Calculated properties

Calculations on Hg<sub>5</sub>Cd<sub>5</sub>Te<sub>2</sub>Se<sub>2</sub>S<sub>6</sub> [I-4] with r²SCAN+rVV10 yield a calculated band gap of 0.4 eV.
With hybrid DFT (HSE06), we obtain for Li<sub>7</sub>Zn<sub>4</sub>GaN<sub>6</sub> [C222] a calculated band gap of 2.4 eV.
Calculations on scheelite-type YAsO<sub>4</sub> with hybrid DFT (HSE06) yield a calculated band gap of 6.1 eV.
Calculations on Sr<sub>2</sub>MnTiO<sub>6</sub> [P4/mbm] with DFT (r2SCAN) yield a calculated band gap of 0.8 eV.